Q: What does DFT-PBEsol give for TaNb (Fd-3m)?
A: The formation enthalpy is 0.00 eV per atom.